## YSGG (YSGG)
r2SCAN results
compression modulus: 164 GPa

## orthorhombic RhW (Pmma, #51)
PBEsol results
calculated band gap: 0.00 eV
measured: RhW (phase not stated): band gap = 0 eV (a metal, no gap)

## orthorhombic ZnMg2Te3 (Cmc21, #36), temperature: 300, grain: 50
r2SCAN results
largest principal value of the r2SCAN BTE lattice thermal conductivity tensor at 300 K: 11.37 W/(m K)
average LTC at 300 K excluding isotope scattering, from r2SCAN Boltzmann transport calculations: 10.47 W/(m K)
4ph scattering rate Γ_4ph normalised by the total rate for heat-carrying modes at 300 K (BTE with r2SCAN force constants): 17.4 %
cutoff MFP giving half of the total lattice thermal conductivity at 300 K by the BTE with the r2SCAN meta-GGA: 212.7 nm
lattice thermal conductivity along the a axis at 300 K from the Boltzmann transport equation with r2SCAN: 9.20 W/(m K)
b-axis κ_l at T = 300 K obtained by solving the BTE with the r²SCAN functional: 9.84 W/(m K)

## tetragonal Sn2TiO4 (P42/mbc, #135)
r2SCANh results
remark: without LO-TO splitting
highest Γ-point phonon frequency: 670 1/cm

## A-type neodymium(III) oxide
the Bethe-Salpeter equation (on r2SCAN's bands) results
BSE binding energy of the lowest singlet exciton: 0.563 eV
energy of the lowest singlet exciton relative to the lowest triplet: 177.9 meV
oscillator strength of the first bright exciton along its strongest polarization direction: 1.1 per nm³
total oscillator strength of the first bright excitonic transition: 0.35 per nm³
offset above S_1 of the lowest singlet exciton that is not optically dark: 121 meV
energy of the first bright exciton relative to the lowest singlet exciton: 121 meV

## kyawthuite (bismuth antimonate)
HSE06 with independent particles results
Abbe number from the HSE06 band structure: 28.6
HSE06 high-frequency dielectric constant in the independent-particle approximation: 4.46

## orthorhombic PtPd5Ca4P6 (Immm, #71)
r2SCAN results
D_calc: 6.28 g/cm^3
decomposition energy (negative if stable): 21 meV atom⁻¹
atomization energy per atom: 4.46 eV per atom
DOS at E_F: 0.32 per eV per atom

## Al4GeO8 (C2/m), temperature: 300, mass of: Ge, mass: 47.9
Boltzmann equation in the hybrid HSE06, with Ge's mass set to 47.9 results
average κ_L at 300 K (HSE06 BTE, one element's mass modified): 28.83 W/(m K)
largest eigenvalue of the κ_l tensor at 300 K (Peierls–Boltzmann equation, HSE06, mass of one species rescaled): 44.12 W/(m K)
smallest eigenvalue of κ_lat (HSE06, phonon BTE, T = 300 K, one element's mass altered): 17.53 W/(m K)
HSE06 BTE anisotropy factor of κ_lat (max/min over directions) at T = 300 K with the mass of one atomic species changed: 2.52
directionally averaged lattice thermal conductivity of the isotopically pure crystal at 300 K from the Boltzmann transport equation using HSE06, with an altered atomic mass for one element: 29.11 W/(m K)
mean frequency-normalised phonon broadening at 300 K from HSE06 Boltzmann transport with one element's atomic mass artificially changed: 0.82 %

## tetragonal AlPrSi (I41md, #109)
rev-vdW-DF2 results
remark: 4f moments left out
net magnetic moment μ: 0.00 μ_B/atom

## rhombohedral TbKO2 (R-3m, #166)
r2SCANh results
formation enthalpy: -3.01 eV per atom

## wurtzite-derived beryllium silicon nitride, (110) face
r2SCAN+rVV10 results
remark: may be polar
E_surf: 2.97 J/m²

## cubic NbBaS3 (Pm-3m, #221)
r2SCAN results
cell volume per atom: 23.2 Å^3/atom

## trigonal Os2MnZr3 (P-3m1, #164)
r2SCAN, with independent particles results
Im(ñ) of the film at 193 nm: 2.77
film refractive index at 193 nm: 1.49
thickness giving an optical density (OD) of 3 at a wavelength of 193 nm: 39 nm

## tetragonal TiZr4N5 (I4/m, #87)
r2SCAN, for the best-conducting or the mean polarisation results
lowest plasmon excitation energy (polarization-averaged or polarized along the best-conducting direction): 3.17 eV

## cubic NiMg3O4 (Pm-3m, #221)
Boltzmann equation in r2SCAN+U results
wave-like tunneling fraction of the lattice thermal conductivity at 300 K from the Boltzmann transport equation with r2SCAN+U: 1.64 %
mean fractional linewidth ⟨Γ/ω⟩ at T = 300 K from the r2SCAN+U phonon Boltzmann equation: 0.88 %

## hexagonal Ga3CaBa3 (P63/mmc, #194), (11-20) face
r2SCAN results
E_surf: 0.57 J/m²